Computed values

PBE0-D3(BJ)//ωB97X-D3(BJ) predicts that gaseous CrOCl (name: chlorooxochromium) (remark: not checked against measurements; a ground state's spin is unsure) has an adiabatic ionization potential of 9.28 eV.

DFT (PBEsol) gives Ca2GeIn2Sr (Cmcm) (r²SCAN geometry, a < b < c setting) an average Fermi velocity of 4.67 ×10⁵ m/s.